DFT (r2SCAN) run on Ag8OF6 (space group R-3) finished: Re(ε) at 633 nm = 5.4, imaginary part of the relative permittivity at 633 nm = 3.1
r2SCAN+rVV10 run on PbGd2I2 (space group P-3m1) finished: number of 6s electrons per lead atom in filled states = 1.4, Pb 6s-band center vs. VBM (occupied states) = -8.36 eV, number of 6p electrons per lead atom in filled states = 3.2, Pb 6p-band center vs. VBM (occupied states) = -1.27 eV, number of 5d electrons per gadolinium atom in filled states = 1.9, number of 4f electrons per gadolinium atom in filled states = 7.1
DFT (r2SCAN) run on orthorhombic Ba2MoN5Ta (space group Cmc21) finished: mean Ba Bader volume = 23.2 Å3, mean Ta Bader volume = 11.4 Å3, mean Mo Bader volume = 11.6 Å3, mean N Bader volume = 16.2 Å3
DFT (r2SCAN) run on trigonal CoEu2O2Se2Zn (space group P3m1) finished: mean atomic volume = 19.2 A^3/atom
r2SCAN+rVV10 run on monoclinic C26H36N2O10Zn (space group C2) finished: number of 2p electrons per nitrogen atom in filled states = 3.8, N 2p-band center vs. VBM (occupied states) = -3.98 eV, number of 1s electrons per hydrogen atom in filled states = 0.7, H 1s-band center vs. VBM (occupied states) = -5.03 eV, number of 3d electrons per zinc atom in filled states = 9.9, Zn 3d-band center vs. VBM (occupied states) = -4.02 eV
DFT (r2SCAN) run on orthorhombic La3Mn4Sn4 (space group Immm) finished: magnetic moment = 0.00 μ_B/atom
DFT (r2SCAN) run on hexagonal Co3IrNi3 (space group P63/m) finished: N(E_F) including spin-orbit coupling = 0.89 per eV per atom, cohesive energy including spin-orbit coupling = 4.85 eV/atom
DFT (r2SCAN) run on PdPtIn (space group P21/m) finished: number of 4d electrons per palladium atom in filled states = 9.4, E_F-referenced center of mass of the occupied Pd 4d partial DOS = -2.73 eV, number of 5d electrons per platinum atom in filled states = 9.1, E_F-referenced center of mass of the occupied Pt 5d partial DOS = -2.97 eV, number of 5s electrons per indium atom in filled states = 1.0, E_F-referenced center of mass of the occupied In 5s partial DOS = -6.77 eV
DFT (r2SCAN) run on monoclinic Au5Ge3Sr4 (space group Cm) finished: number of 5d electrons per gold atom in filled states = 9.8, E_F-referenced center of mass of the occupied Au 5d partial DOS = -4.71 eV, number of 4s electrons per germanium atom in filled states = 1.7, E_F-referenced center of mass of the occupied Ge 4s partial DOS = -8.45 eV, number of 4p electrons per germanium atom in filled states = 3.5, E_F-referenced center of mass of the occupied Ge 4p partial DOS = -2.63 eV
r2SCAN+rVV10 run on monoclinic Br4CuPd (space group C2/m) finished: ΔE_f = -0.38 eV/atom
r2SCAN+rVV10 run on orthorhombic AmFrTe3Zn (space group Cmcm) finished: principal EFG component V_zz at the Fr site = 9.54 ×10²¹ V/m², η_Q(Fr) = 0.56, principal EFG component V_zz at the Zn site = -2.65 ×10²¹ V/m², η_Q(Zn) = 0.31, modulus of the zinc nuclear quadrupole coupling e²Qq/h = 7.83 MHz, Zn NQR frequency ν_NQR (highest line) = 2.31 MHz
r2SCAN + SOC run on trigonal Bi2BrISe2 (space group P3m1) finished: valence-band spin-splitting energy = 110 meV, conduction band spin-splitting energy = 260 meV, CB spin-splitting coefficient α = 2.1 eV Å
r2SCAN+rVV10 run on monoclinic Ba3Ga2Te6 (space group C2/c) finished: b-axis electron effective mass = 0.50 m_e, electron effective mass at 20° from [101] = 0.78 m_e, electron effective mass at 20° from [10−1] = 4.0 m_e
DFT (r2SCAN) run on tetragonal Ni4Pt5 (space group I4/mmm) finished: average Ni Bader charge = 0.42 e, average Pt Bader charge = -0.33 e
r2SCAN+rVV10 run on rhombohedral I2Sc2Se (space group R-3m) finished: N(E_F) including spin-orbit coupling = 0.39 per eV per atom
r2SCAN+rVV10 run on monoclinic HfNaRbTe3 (space group C2/c) finished: mean atomic volume = 36.6 A^3/atom
r2SCAN+U run on trigonal CoF6Pt (space group P-31c) finished: E_above_hull = 11 meV atom⁻¹, mass density = 6.36 g/cm3, spin-orbit-corrected formation energy per atom = -1.893 eV/atom; vs experiment: CoF6Pt (LiSbF6 type, R-3): density 6.09 g/cm³ (powder)
DFT (r2SCAN) run on cubic Ba2IrO6Sc (space group Fm-3m), Mössbauer hyperfine parameters of 193Ir finished: isomeric shift of iridium referred to Ir metal = -0.17 mm/s
DFT (r2SCAN) run on orthorhombic AgLa4Sn8 (space group Pmm2) finished: mean atomic volume = 29.1 A^3/atom
DFT (r2SCAN) run on trigonal BiNbO6Sr (space group P-31c) finished: ΔE_f = -2.24 eV/atom
r2SCAN+U run on triclinic Nb3O24P6Ti (space group P1) finished: magnetic moment = 0.03 μ_B/atom
r2SCAN+rVV10 run on Ba3Bi2S7 (space group C2/m) finished: S 3p-band center vs. VBM (occupied states) = -1.70 eV
DFT (r2SCAN) run on orthorhombic NaP2S6V (space group Fdd2) finished: ΔE_f = -0.76 eV/atom
DFT (r2SCAN) run on NaPbTaO5 (space group C2/c) finished: E(VB) − E(VB−1) = 0.07 eV
DFT (r2SCAN) run on monoclinic Ac2LiO6Ru (space group P21/c) finished: number of 6d electrons per actinium atom in filled states = 1.0, Ac 6d-band center vs. VBM (occupied states) = -3.15 eV, number of 5f electrons per actinium atom in filled states = 0.4, Ac 5f-band center vs. VBM (occupied states) = -2.73 eV, number of 4d electrons per ruthenium atom in filled states = 5.5, Ru 4d-band center vs. VBM (occupied states) = -4.20 eV
r2SCAN+U+rVV10 run on triclinic AuCl5Fe (space group P-1) finished: abs(m_spin) on Fe (SOC) = 3.83 μB
DFT (r2SCAN) run on tetragonal Cr3InPd12 (space group P4/mmm) finished: Cr-3d N(E_F) per eV per Cr atom = 1.63, Pd-4d N(E_F) per eV per Pd atom = 1.00, In-5s N(E_F) per eV per In atom = 0.10, In-5p N(E_F) per eV per In atom = 0.19
r2SCAN+rVV10 shifted to the HSE06 gap run on triclinic C12H14O2 (space group P-1) finished: 589 nm refractive index for polarization 12° off the c-axis = 1.63, real part of the refractive index at 589 nm with the electric field 36° off the a axis = 1.67, principal refractive index at 589 nm (44° from b) = 1.79
DFT (r2SCAN) run on Y4IrSeS2 (space group P2/m) finished: perceptual lightness L* = 60, CIE 1976 a* coordinate = -8, colour coordinate b* = -9, CIE 1976 a,b chroma = 12
DFT (r2SCAN) run on tetragonal AuBaGa3 (space group I4mm) finished: mean atomic volume = 22.6 A^3/atom
DFT (r2SCAN) run on rhombohedral Al8CaLa3 (space group R3m) (remark: metallic, and in good metals electrons carry most of the heat) finished: B/G = 1.45, longitudinal sound velocity = 5.54 km s⁻¹, sound velocity v_T (shear mode) = 3.32 km s⁻¹, average elastic wave velocity v_m = 3.67 km s⁻¹, T_Debye = 390 K, minimum phonon thermal conductivity = 0.86 W/m·K
r2SCAN+U run on Ca4CoO6 (space group R-3c) finished: mean Ca Bader volume = 11.5 Å3, mean Co Bader volume = 6.7 Å3, mean O Bader volume = 13.3 Å3